First-principles data

bare iridium (111) substrate, band of the C-H stretch of CH3 bonded to N (mixed with the antisymmetric C-H stretch of CH3 bonded to N; the higher in wavenumber of 2 such; 3 modes per cell) at the reacting site after the step Ti(NMe2)4 → Ti(NMe2)3* + NMe2*, 1.0 nm² per periodic cell by rev-vdW-DF2 (remark: not checked against measurements; the product may have lower forms) => infrared intensity (per cell, field normal to the surface) 29 km/mol